When a (0001)-oriented Mn2Pd4InSb surface (space group R-3m, #166) is calculated with r2SCAN meta-GGA, the electron work function is 4.8 eV.

We ran HSE06 hybrid DFT on CTe8S7O32 (space group P1, #1) and found that its computed E_g^SOC is 4.22 eV, its mass density is 3.97 g/cm^3 and its energy above the convex hull of competing phases is 107 meV per atom.

We ran r2SCAN meta-GGA on HoNiGe2 (space group Cmcm, #63) and found that its volume is 17 Å3/atom.

When La3O3Se (space group R-3, #148) is calculated with r2SCAN meta-GGA, the net magnetic moment μ is 0.0 Bohr magnetons per atom.

When Sc2MoO6 (space group P42/mnm, #136) is calculated with r2SCAN+U, the effective hole mass m_h* along the direction of largest mass is 2.46 m0, the separation ΔE between the top valence band and the next lower band at the hole band edge is 0.58 eV, the smallest energy separation to the next band among states near the valence band maximum is 0.24 eV and the abs(E_v↑ − E_v↓) is 0.00 eV.

We ran r2SCAN meta-GGA on barium metavanadate (space group C222, #21) and found that its r2SCAN high-frequency relative permittivity is 3.65.

When a (0001)-oriented Mn5Co2 surface (space group R-3m, #166) is calculated with r2SCAN meta-GGA, the oxygen adsorption energy calculated with the r²SCAN functional is -1.34 eV.

We ran r2SCAN meta-GGA on the (210) surface of La3GaC (space group Pm-3m) and found that its surface energy σ is 0.8 J m⁻².

When the (023) surface of Hf4AlN2 (space group Cmcm) is calculated with r2SCAN meta-GGA, the surface energy σ is 2.0 J m⁻².

When NdBiOS2 (space group P4/nmm, #129) is calculated with HSE06 hybrid DFT (remark: 4f levels left out), the computed smallest direct band-gap energy E_g,dir is 1.19 eV.

We ran r2SCAN meta-GGA on Rh6AgIn5 (space group Cmmm, #65) and found that its bulk elastic modulus is 170 GPa.

When a (101)-oriented AgZnGaSe3 surface (space group Cc, #9) is calculated with r2SCAN meta-GGA, the surface energy σ is 0.4 J m⁻².

When Mo24GaSi7 (space group Im-3, #204) is calculated with r2SCAN meta-GGA, the heat of formation is -0.3 eV per atom.

We ran r2SCAN meta-GGA on CoRu3Sn (space group Cm, #8) and found that its mass density is 11.09 g/cm^3, its energy above the convex hull of competing phases is 261 meV per atom, its E_coh is 5.16 eV per atom and its total DOS at the Fermi energy is 0.99 per eV per atom.

When a (10-10)-oriented Lu2Rh9B6 surface (space group P6/mmm, #191) is calculated with r2SCAN meta-GGA, the surface energy σ is 2.0 J m⁻².

We ran r2SCAN meta-GGA on a (130)-oriented Ca3Cu3Ga8 surface (space group Immm, #71) and found that its surface energy σ is 1.0 J m⁻².

When a (001)-oriented Cu2ZnSiTe2S2 surface (space group C2, #5) is calculated with r2SCAN meta-GGA, the surface energy σ is 0.5 J m⁻².

When Zn5Al2S8 (space group I-4m2, #119) is calculated with HSE06 with spin-orbit coupling, the computed bandgap energy is 3.6 eV.

We ran HSE06 hybrid DFT on ScZr2N3 (space group Immm) and found that its computed bandgap energy is 0.0 eV.

When SrRh2P2 (space group I4/mmm) is calculated with r2SCAN meta-GGA, the volume is 18 Å3/atom.

We ran r2SCAN meta-GGA on CeScSb (space group I4/mmm, #139) and found that its elongation ratio of the Wulff shape is 1.

We ran r2SCAN meta-GGA on a (112)-oriented UCoGa5 surface (space group P4/mmm, #123) and found that its electron work function is 4.0 eV.

We ran r2SCAN+U+rVV10 on MnMo7Br16Cl8 (space group Cm, #8) and found that its mass density is 4.18 g/cm^3 and its energy above the convex hull of competing phases is 54 meV per atom.

When ZnIn2SnO6 (space group R3, #146) is calculated with r2SCAN meta-GGA, the mass density is 7.02 g/cm^3, the energy above the convex hull of competing phases is 40 meV per atom and the E_coh is 4.40 eV per atom.

We ran r2SCAN meta-GGA on CoIr (space group I41/amd) and found that its net magnetic moment μ is 0.9 Bohr magnetons per atom.

We ran r2SCAN+rVV10 on AgB26N27 (space group Cm) and found that its bulk elastic modulus is 128 GPa.

We ran r2SCAN meta-GGA on Cu2BeGeS4 (space group I-4, #82) and found that its bulk elastic modulus is 89 GPa.

When a (01-15)-oriented La4N3S surface (space group R-3m, #166) is calculated with r2SCAN meta-GGA, the electron work function is 2.1 eV.

We ran r2SCAN meta-GGA on a (1-10)-oriented TiZn16Ge15As8P24 surface (space group P1, #1) and found that its surface energy σ is 0.9 J m⁻².

We ran HSE06 hybrid DFT on ordered ZnSn0.5Si0.5As2 (space group I-4, #82) and found that its heat of formation is -0.3 eV per atom.

When CsHf2I9 (space group P2/c) is calculated with r2SCAN+rVV10, the heat of formation is -1.2 eV per atom.

When a (111)-oriented Ba2PdGe3 surface (space group Fmmm, #69) is calculated with r2SCAN meta-GGA, the electron work function is 3.1 eV.